Crystal & Case & Theory & Remark & Result \\
\hline
baddeleyite (ZrO$_2$) & Nb dopant on a Zr site next to a Mg dopant on a Zr site (Nb$_{\mathrm{Zr}}$–Mg$_{\mathrm{Zr}}$), energetically preferred configuration in each charge state & DFT (r2SCAN) & the supercell may bias an open shell's anisotropy; not checked against measurements & lowest principal value of the elastic dipole tensor for q = -2, E$_F$ = E$_{VBM}$ (positive = expansive) -7.4 eV; median eigenvalue of P$_{ij}$ for q = -2 and E$_F$ = E$_v$ (positive = lattice expansion) -3.2 eV; P$_1$ in the -2 charge state for E$_F$ = E$_v$ (elastic dipole principal values ordered P$_1$ ≥ P$_2$ ≥ P$_3$, positive for dilatation of the crystal) 3.9 eV \\
Si-I & Bi–vacancy pair (Va$_{\mathrm{Si}}$–Bi$_{\mathrm{Si}}$), energetically preferred configuration in each charge state & DD-r2SCAN & the spin is unsure & lowest principal value of the elastic dipole tensor for q = -1, E$_F$ = E$_{VBM}$ (positive = expansive) -0.9 eV; median eigenvalue of P$_{ij}$ for q = -1 and E$_F$ = E$_v$ (positive = lattice expansion) -0.9 eV; P$_1$ in the -1 charge state for E$_F$ = E$_v$ (elastic dipole principal values ordered P$_1$ ≥ P$_2$ ≥ P$_3$, positive for dilatation of the crystal) 0.0 eV \\